Calculated properties

With GFN1-xTB (tight binding), we obtain for 2H-Ge a B0 of 70 GPa. Experimentally, Ge (Fd-3m) has a bulk modulus of 77.2 GPa.